HSE06 with r2SCAN's spin-orbit shift gives ZrSeS on PtS2 a theoretical Eg(bottom layer) of 2.62 eV and a theoretical Eg(top layer) of 1.38 eV.